Task: estimate the r²SCAN result for CaCuPtSi₂ (I4̄m2).
Answer: lowest zone-centre optic mode frequency (negative when imaginary) 95.90 cm^-1